## ordered In$_{0.4}$Al$_{0.6}$As(11$\bar{2}$0) surface (R3m, #160), 8.3 Å thick film
MACE-MPA-0 (machine-learned potential) results
surface energy γ: 0.50 J m-2

## S (P3221)
revPBE+D3(BJ) results
bulk modulus: 23 GPa
experimental value: S (orthorhombic, Fddd): bulk modulus 7.61 GPa